Simulation summary

revTPSS gives orthorhombic Zn3SSeTe in #44 an E$_f$ of -0.5 eV atom⁻¹.

PBEsol predicts that Be1 Cd1 Ge1 O1 S3 in P1, triclinic (+1% biaxial strain in the (010) plane) has a calculated direct band gap of 1.898 eV.

PBEsol predicts that SrSn4Se2S3 in Immm has a mean atomic volume of 26 A^3/atom.

HSE06 predicts that CoPd3 in P4/mmm (-1% biaxial strain in the (001) plane) (remark: without LO-TO splitting) has a highest phonon wavenumber at q = 0 (without LO–TO splitting) of 241 cm-1.

HSE06 gives rubidium chloride in P6$_3$/mmc a calculated band gap E$_g$ of 6.1 eV. As measured, RbCl (NaCl structure, Fm-3m) has a band gap of 8.5 eV.

MACE-MPA-0 (machine-learned potential) gives magnesium nitride in P6$_3$/mmc a mean atomic volume of 13 A^3/atom.

mBEEF predicts that TiTa2Sb in Ama2 (remark: doubtful: it includes the strain energy of another functional's geometry) has an E$_f$ of -0.2 eV atom⁻¹.

r2SCAN predicts that IrRuHfSi$_2$ in I$\bar{4}$m2 has a mean atomic volume of 15 A^3/atom.

r2SCAN gives AlZn$_3$Sr in I4mm an E$_f$ of -0.2 eV atom⁻¹.

HISS gives Cu2MnI4 in I-42m (on the lattice of Cu2CoI4) a magnetic moment of 0.0 μB per atom.

vdW-DF3-opt2 gives OsSrLi$_2$O$_6$ in Fm$\bar{3}$m a mean atomic volume of 15 A^3/atom.

SevenNet-l3i5 (machine-learned potential) predicts that CdSr$_2$O$_3$ in Imm2 (+2.4% biaxial strain in the (001) plane) has a strain energy per atom of 9.536 meV/atom and a half-trace of the in-plane stress tensor (compression negative) of 3.751 GPa.

HSE06 gives B$_4$P$_3$Sb in Amm2 (-0.75% uniaxial strain along [100]) a calculated band gap E$_g$ of 0.9 eV.

WC gives TlSbF$_4$ in C2 a calculated direct band gap of 4.264 eV.

GFN1-xTB (tight binding) gives titanium(II) sulfide in P$\bar{6}$2m (remark: doubtful: it relaxed to a cell whose proportions differ from the given one's by over 8%) a lowest zone-centre optic mode frequency (negative when imaginary) of 54.52 cm-1.

SCAN gives RuLiAs in P$\bar{6}$2m (remark: doubtful: it includes the strain energy of another functional's geometry) an E$_f$ of -0.5 eV atom⁻¹.

r2SCAN+rVV10 predicts that CdMgSSe in Pmm2 has a mean atomic volume of 25 A^3/atom.

r2SCAN predicts that SrGeP2O8 in C2/m (-1% uniaxial strain along [010]) has a maximum first-shell Ge–neighbour separation r$_{max}$ of 1.885 Å and a mean transverse normal strain of 0.379 %.

WC predicts that copper(II) oxide in P4$_2$/mmc (-2.4% uniaxial strain along [100], other dimensions held) has a lowest zone-centre optic mode frequency (negative when imaginary) of 165.2 cm-1.

PBEsol predicts that Y$_2$Sm$_3$Mg in P4/mmm has a density of 5.762 g/cc, an average nearest-neighbor distance ⟨d$_{NN}$⟩ of 3.483 Å, a lattice parameter a of 3.552 Å, a unit-cell edge length c of 14.91 Å and a ⟨d$_{NN}$⟩ (Sm site, 12-fold coordination) of 3.541 Å.

r2SCAN predicts that Ir2CoNi in C2/m (remark: without LO-TO splitting) has a highest phonon wavenumber at q = 0 (without LO–TO splitting) of 262 cm-1.

GFN1-xTB (tight binding) predicts that InPd$_7$ in I4/mmm (+3% uniaxial strain along [100]) has a strain energy per atom of 2.125 meV/atom and a uniaxial stress (tension positive) of 1.398 GPa.

HSE06 gives PbGaHf$_4$As$_6$ in I$\bar{4}$2m a mean atomic volume of 20 A^3/atom.

PBEsol gives ZnAgPdBa in R3m an intrinsic resistivity at 300 K of 17 μΩ·cm.

PET-OMAD-S+D3(BJ) (machine-learned potential) predicts that CaMgSe2 in P4/mmm has a mean atomic volume of 22 A^3/atom.

PET-OMat-S (machine-learned potential) gives aluminum monoxycarbide in R$\bar{3}$m (+1.5% biaxial strain in the (10-10) plane) an isotropic average of the lattice thermal conductivity tensor at 300 K of 8.335 W/(m·K), a κ$_L$ perpendicular to c at 300 K of 9.044 W/(m·K), a lattice thermal conductivity in the c direction at 300 K of 6.918 W/(m·K) and a κ$_l$,avg (300 K, no isotope scattering) of 8.343 W/(m·K).

DD-PBE0+SOC gives germanium oxide in Ibam a calculated band gap E$_g$ of 7.2 eV. Experimentally, GeO2 (rutile, P42/mnm) has a band gap of 4.68 eV.

PBEsol predicts that Li$_3$PSe$_3$S in Cm has a transverse sound velocity v$_t$ of the polycrystalline aggregate of 1.741 km s⁻¹ and a Debye temperature from elastic constants of 209.7 K.

mBEEF gives gray tin (tin) (+1% biaxial strain in the (110) plane) a mean density of states in a window of roughly ±0.2 eV centred on E$_F$ of 0.053 states/eV per atom, a strain energy per atom of 1.485 meV/atom and a half-trace of the in-plane stress tensor (compression negative) of 0.656 GPa.

PBEsol+D3 predicts that CaClI in C2/m has a compression modulus of 19 GPa.

mBEEF gives Cu$_2$SrO$_2$ in I4$_1$/amd a calculated band gap E$_g$ of 2.2 eV. Measurements on Cu2SrO2 (I41/amd) find a band gap of 3.3 eV (tetragonal, direct).

optPBE-vdW gives Si5C2Ge3 in R3m (at 6 GPa) a mean density of states in a window of roughly ±0.2 eV centred on E$_F$ of 0.139 states/eV per atom.